RPBE on rescaled r2SCAN geometries predicts that (111) cleavage with Mo replacing Cu atoms at the fracture plane in copper [Fm-3m] (4.52 Mo atoms/nm² (1 per 4 primitive surface cells), charge-neutral supercell, cleaved between atomic layers 2.06 Å apart) (remark: not checked against measurements) has a change in the rigid work of separation per Mo atom (from the pure crystal's) of 0.30 eV, a peak traction (in rigid separation, estimated at r2SCAN's peak opening) of 18.9 GPa and a relative change in the peak traction (from the pure crystal's, estimated at r2SCAN's peak opening) of 8.8 %.